Calculated properties

When a (001) slab of Sc2IrO6 (space group P42/mnm, No. 136) (terminated by Sc over 2 O, from the bulk band edges) is calculated with HSE06, the ionization potential is 5.05 eV.
When P on Si's site next to interstitial H in Si2N2O (space group Cmc21) is calculated with HSE06, the metastable (1+/0) defect level above the top of the valence band is 1.79 eV, the metastable donor ionization energy (1+/0) is 4.82 eV, the metastable acceptor ionization energy (0/1−) is 5.58 eV, the metastable (0/1−) defect level below the bottom of the conduction band is 1.03 eV, the metastable (1−/2−) defect level above the top of the valence band is 4.92 eV and the metastable (1−/2−) defect level below the bottom of the conduction band is 1.68 eV.
When a missing Hg atom in AgHg2AlS4 (space group I-42m, No. 121) (in the growth regime where the defect forms most readily) is calculated with r2SCAN with HSE06 band edges (remark: further charges may be stable), the ΔH_f (E_F = E_VBM + E_g/2) is 1.60 eV.
We ran r2SCAN on a (010) slab of La8CoRuRh2 (space group P2/m, No. 10) (terminated by La2Co over La2Rh) and found that its work function Φ is 2.70 eV.
We ran r2SCAN on a (110) slab of filled skutterudite LaRu4As12 (terminated by As over 2 As) and found that its work function Φ is 4.66 eV.
We ran r2SCAN on a dilute O solute on N's site in η-Mo3Fe3N (space group Fd-3m) and found that its solution energy E_sol at solute saturation is 1.38 eV and its relaxation volume ΔV_rel is 0.6 Å³ per solute atom.
When the P self-interstitial in K2LiAlP2 (space group Ibam, No. 72) is calculated with HSE06, the (1+/0) defect level above the top of the valence band is 1.08 eV, the donor ionization energy (1+/0) is 1.57 eV, the acceptor ionization energy (0/1−) is 1.14 eV and the (0/1−) defect level below the bottom of the conduction band is 1.50 eV.
We ran r2SCAN+U on a random solid solution of Ca0.75Sr0.25V3O7 (space group Pnma, No. 62) and found that its ⟨d_NN(Sr–O)⟩ is 2.52 Å and its ⟨d_NN(Ca–O)⟩ is 2.42 Å.
We ran HSE06 on the (112) surface of Ag2ZnGeTe4 (space group I-4) (ending in half a plane of Te over 2 Te and Ag2ZnGe, from the bulk band edges) and found that its ionization potential is 5.58 eV.
We ran HSE06 on a missing O atom in Ba(OH)I (space group Pnma, No. 62) and found that its (2+/0) defect level above the top of the valence band is 1.53 eV and its (2+/0) defect level below the bottom of the conduction band is 3.75 eV.
We ran r2SCAN with HSE06 band edges on C replacing N in MoN2 (space group P63/mmc, No. 194) and found that its acceptor ionization energy (0/1−) is 0.03 eV and its (0/1−) defect level below the bottom of the conduction band is 1.55 eV.
When a (010) slab of TiGeO4 (space group Cmmm, No. 65) (terminated by O over TiGeO2) is calculated with r2SCAN, the calculated E_gap at the surface is 1.52 eV.
We ran HSE06 on the (10-12) surface of SrAgAs (space group P63/mmc) (ending in AgAs over 2 Sr, from the bulk band edges) and found that its ionization potential is 3.21 eV.
When a (110) slab of RhSbS (space group P213, No. 198) (terminated by S over Rh, from the bulk band edges) is calculated with r2SCAN, the CBM depth below vacuum is 4.11 eV.
When a (10-11) slab of Hf2GaC (space group R-3m, No. 166) (terminated by Ga over Hf) is calculated with r2SCAN, the work function Φ is 3.76 eV.
When a (001) slab of Ba3Al2P4 (space group Pnma, No. 62) (terminated by Ba over P, from the bulk band edges) is calculated with HSE06, the CBM depth below vacuum is 1.23 eV.